Calculated properties

wurtzite AlSb (space group #186) by GLLB-SC → calculated energy gap at the GLLB-SC level 1.92 eV [lab value: AlSb (zincblende, F-43m): band gap = 1.6 eV (0 K)]
As₂BaO₆ (space group #162) by GLLB-SC → calculated energy gap at the GLLB-SC level 6.39 eV
Ca₂GaIn₂O₈Sc (space group #11) by GLLB-SC → calculated energy gap at the GLLB-SC level 5.08 eV